Task: estimate the HSE06+D3(BJ) result for a sheet of Bi5SbS4Te5 (space group Cm) (2 layers) (remark: doubtful).
Answer: harmonic mean of the directional hole effective masses 0.655 m0